{"compound": "trigonal Al₂Ga₆Se₇Te", "space_group": "P3m1, No. 156", "method": "r2SCAN", "hole effective mass mh* harmonically averaged over directions [m0]": 0.282}